DFT results

r²SCAN gives CaMg2Au2Zn2 in R-3m a mean Bader charge on calcium atoms of 1.43 e, a mean Bader charge on magnesium atoms of 1.52 e, a mean Bader charge on gold atoms of -2.10 e and a mean Bader charge on zinc atoms of -0.14 e.

r²SCAN predicts that CaGd2O4 in Fd-3m has a number of 5d electrons per gadolinium atom in filled states of 1.2, a gadolinium 5d band centre (filled states only, valence band top at zero) of -2.05 eV, a number of 4f electrons per gadolinium atom in filled states of 7.1, a gadolinium 4f band centre (filled states only, valence band top at zero) of -1.97 eV, a number of 2p electrons per oxygen atom in filled states of 5.0 and an oxygen 2p band centre (filled states only, valence band top at zero) of -1.55 eV.